First-principles data

Formula & Case & Functional & Remark & Result \\
\hline
a-InGaZnO₄ cooled at a rate of 3 × 10¹² K/s & O atom (bonded to 1 In, 1 Ga and 2 Zn; 3.02 Å from the defect) at an O vacancy holding one H (charge -1; as H on metal; the missing O was bonded to 1 In and 2 Ga; nearest metals Ga at 1.6 Å, In at 1.6 Å, Ga at 2.2 Å, In at 3.1 Å and Ga at 3.6 Å) & LAK on r2SCAN geometries & such values missed their lab check; a learned potential made the glass; metals trap two of the electrons, and in HSE06 such forms are almost never as stable as charge +1 & ¹⁷O NMR quadrupolar coupling parameter C_Q 3.32 MHz \\
bare Ru(0001) surface & ordered monolayer of the carboxylic acid C11H5F17O2 (R-COOH → RCOO* + ½ H2, R = 1H,1H,2H,2H-perfluorodecyl), 2.65 molecules per nm², 1 per cell & BEEF-vdW on rev-vdW-DF2 geometries & this kind of calculation missed its lab check; such changes were mostly too negative & Φ_coated − Φ_uncoated -0.43 eV \\
Cl-terminated Si(001)-2×1 (except at the reaction site) & reaction SiH3Cl(g) → SiH2Cl* + H* (dissociative adsorption) at the two atoms of one dimer (bare Si and bare Si), 2.36 nm² cell & transition-state theory on HSE06-D3(BJ)//r2SCAN+rVV10 with a ωB97M-V cluster correction & r2SCAN+rVV10 missed its lab check on barriers & log10 of the reaction rate per free site (s⁻¹) from the gas phase at 1 Torr and 400 °C 4.3; log10 of the reaction rate per free site (s⁻¹) from the gas phase at 1 Torr and 600 °C 3.8; log10 of the reaction rate per free site (s⁻¹) from the gas phase at 1 Torr and 800 °C 3.5; log10 of the reaction rate per free site (s⁻¹) from the gas phase at 1 Torr and 1000 °C 3.4; lg(k/s⁻¹) for passage over the barrier from the adsorbed state at 400 °C 10.6; lg(k/s⁻¹) for passage over the barrier from the adsorbed state at 600 °C 11.0 \\
bare a-HfO₂ & ligand transfer O* + TiF4 → O-TiF3* + F*, which hands F to a top Hf atom (originally bonded to 5 O), 1.19 nm² cell & ωB97M-V//r2SCAN+rVV10 & not checked against measurements; one patch of a glass that a learned potential made & reaction energy from the separated reactants to the product -2.32 eV; product energy relative to the isolated reactants, at the most favourable site found -3.60 eV \\
α-quartz silicon(IV) oxide & hydrogen at an interstitial site, charge +1, C1 symmetry & r2SCAN meta-GGA & may depend on the cell's size and k-points & H-O bond distance at the defect site 0.998 Å; H···A distance (A = nearest acceptor faced by the defect H, here O) 1.931 Å; total spin magnetic moment 0 Bohr magnetons \\
β-Si3N4(0001) with 6.0 NH2 and 6.0 NH per nm² & Cl atom (in Cl4H5HfN3Ta; bonded to Ta; Cl-Ta 2.42 Å; one of 3 alike) of the adsorbed product of the step Hf-N-H* + TaCl5 → Hf-N-TaCl4* + HCl (earlier: HfCl4 binds at N-H and loses Cl as HCl, then NH3 replaces the grafted group's Cl with NH2, releasing HCl (three times)), coverage 0.67 per nm² & HSE06 ΔSCF on r2SCAN+rVV10 geometries & its lab check passed, but had no case like this; the product may have lower forms & Cl 2p3/2 BE (vs. E_vac of the adsorbate-free surface, one-point calibration to experiment) 201.97 eV \\